Computed values

* Zr at the (10-11)[1-210] symmetric tilt grain boundary in hcp Ru, substituting for Ru 2.3 Å from the boundary plane, one solute atom per 0.66 nm²: r²SCAN (remark: this method missed its lab check) energy of the segregated solute minus that of the solute on a substitutional site in bulk Ru -0.25 eV